First-principles data

compound, symmetry, case, functional, remark, result
amorphous InGaZnO4 with 6.9 OH per nm², -, "surface O atom (bonded to Ga, and to Hf of the adsorbate; 0.4 Å below the adsorbate-free surface's top heavy atom) beside the adsorbed product of the step O-H* + HfCl4 → O-HfCl3* + HCl, coverage 0.86 per nm²", HSE06 ΔSCF on r2SCAN+rVV10 geometries, "its lab check passed, but had no case like this; one small patch, and a learned potential made the glass; the surface is metastable, as it has a lower form; the product may have lower forms", O 1s XPS binding energy referred to the vacuum level of the surface before adsorption and calibrated to a single measured peak 535.66 eV; O 1s BE shift from the substrate signal 1.13 eV
amorphous In-Ga-Zn oxide (In:Ga:Zn = 1:2:1), -, "O atom (bonded to 1 In, 1 Ga and 1 Zn; 3.82 Å from the defect) at interstitial H (charge +1; as a hydroxyl; nearest metals Zn at 2.3 Å, Ga at 2.5 Å, In at 2.7 Å, Zn at 2.8 Å and Ga at 3.0 Å)", r²SCAN, such values missed their lab check; a learned potential made the glass; includes a lasting rearrangement of the glass, ¹⁷O QCC (C_Q) 5.07 MHz; η (EFG) 0.52
[Pt(C₂H₄NO₂)(H₂O)₂]+ in aqueous media, -, "square planar, singlet, ligand bound by 1 amine N and 1 carboxyl O; ligand, in any protonation state: glycinate", ωB97M-V/SMD//B3LYP-D4 with 12 explicit outer waters, -, total outer-water charge (IAO) 0.28 e
NbSe₃ (niobium triselenide), "P2₁/m, monoclinic", "r2SCAN-relaxed structure, b < a < c", HSE06 + Boltzmann transport with a constant mean free path, "the same calculation in r2SCAN missed its lab check; without dispersion, so weakly bound layers or chains may lie too far apart; so anisotropic that a polycrystal's value can lie far from the mean; numerically unsure, as it hardly conducts in one direction", "ordinary RH at 295 K (low-field limit, directional average, negative if electron-like) -67.0 ×10⁻¹⁰ m³/C"
interstitial H₂ molecule in amorphous In-Ga-Zn oxide (In:Ga:Zn = 4:2:3), -, "Fermi level at the CBM, referenced to gas-phase H₂", r²SCAN, a learned potential made the glass; not checked against measurements, standard deviation of the formation energy of intact H₂ over void-adjacent sites in charge state 0 0.08 eV
YSi (yttrium monosilicide), "Cmcm, orthorhombic", V_Y–V_Si complex, RPBE, not checked against measurements, binding energy Eb for Si vacancy and Y vacancy (positive if bound) 0.69 eV
Ge (germanium), "Fd3̄m, cubic", "interstitial Ni at the (111) extrinsic stacking fault, q = 0, with respect to the lowest-energy site in the bulk", r2SCAN (VASP), not checked against measurements, site energy at 0.0 Å from the fault center with 6 Ge neighbors -0.020 eV; site energy at 1.6 Å from the fault center with 6 Ge neighbors -0.107 eV; site energy at 3.3 Å from the fault center with 6 Ge neighbors -0.160 eV; site energy at 9.9 Å from the fault center with 6 Ge neighbors 0.003 eV
reaction Al(C2H5)2(Cp)* → Al(C2H5)(Cp)* + C2H5* on Al-terminated Al3Ti(110), -, -, optB88-vdW//rev-vdW-DF2, this method puts whole depositions too far uphill, ΔE of reaction with adsorbates at infinite separation -0.35 eV
aqueous equilibrium [LaF5(H2O)]²⁻ ⇌ [LaF5(OH)]³⁻ + H⁺, -, -, ωB97M-V/SMD//B3LYP-D4 with 12 explicit outer waters, this method missed its lab check; the method's mean absolute error on like measurements is 1.6 log units, "dissociation constant (pKa, 25 °C) 12.9; ΔG°_rxn(25 °C) 73.8 kJ mol⁻¹"
HCl adsorbed on amorphous SiO₂ with 2.1 OSiMe3 and 2.1 OH per nm², -, "non-dissociative adsorption, θ = 0.69 nm⁻²", RPA+rSE@PBEsol//r2SCAN+rVV10, "not checked against measurements; one small patch, and a learned potential made the glass; the surface is metastable, as it has a lower form", adsorption energy E_ads (negative = exothermic) -0.36 eV
Zr₃Cu₄Si₄, "Immm, orthorhombic", "r2SCAN-relaxed structure, a < b < c", r2SCAN + SOC, -, "ρ₀λ product along a (constant mean free path approximation) 23.0 ×10⁻¹⁶ Ω m²; (ρ₀λ)_b, constant mean free path 14.1 ×10⁻¹⁶ Ω m²; (ρ₀λ)_c, constant mean free path 20.1 ×10⁻¹⁶ Ω m²; resistivity × mean free path (constant MFP, based on direction-averaged conductivity) 18.3 ×10⁻¹⁶ Ω m²"
CsCl-type NiAl Σ3 (111)[11̄0] symmetric tilt boundary with S replacing Al, -, areal solute density 7.04 atoms/nm², PBEsol + Landauer transport, the same calculation in r2SCAN missed its lab check on pure metals' clean boundaries; the solute changed the boundary's structure; may not be converged, solute-induced increase in specific grain boundary resistance 0.922 fΩ m²; Sharvin-corrected specific resistance 1.60 fΩ m²; average reflection probability R 63.4 %; Landauer conductance per unit area 0.3959 ×10¹⁵ S/m²
neutral In atom interacting with a neutral W atom in vacuum, -, "energies in the center-of-mass system, classical scattering by the repulsive branch of the lowest state identified", scalar-relativistic LDA, not checked against measurements, σm at 100 eV 5.43 Å²; σm at 300 eV 3.51 Å²; σm at 1000 eV 2.03 Å²; σm at 3000 eV 1.15 Å²
lone W atom on free-standing graphene with a triangular tetravacancy (central C and its three neighbours missing) singly H-terminated at its 6 rim sites, -, -, r2SCAN+rVV10, this method missed its lab check, "energy of the transition state for crossing the sheet, with the free atom as zero -1.71 eV; energy change on moving one W atom from the bulk to the transition state for crossing the sheet 6.65 eV; ETS for penetration vs. adatom on the pristine sheet -1.11 eV"
"CoCp2 adsorbed on fluorinated monoclinic HfO2(001), with 7.6 bridging F per nm²", -, "non-dissociative adsorption, θ = 0.95 nm⁻²", rev-vdW-DF2//r2SCAN+rVV10, "not checked against measurements; one of several forms of this termination; the surface is metastable, as it has a lower form", adsorption energy E_ads (negative = exothermic) -0.86 eV
reaction Al(Me-amd)(CH3)* → Al(Me-amd)* + CH3* on Ru(10-15), -, "Me-amd: N,N'-dimethylacetamidinate", optB88-vdW//rev-vdW-DF2, the same calculation in rev-vdW-DF2 missed its lab check, activation energy from the adsorbed reactant 0.00 eV